We ran HSE06 on a (11-20) slab of rhombohedral CdSnAsSb [R3m] (d_slab = 8.9 Å) and found that its computed band gap is 0.87 eV.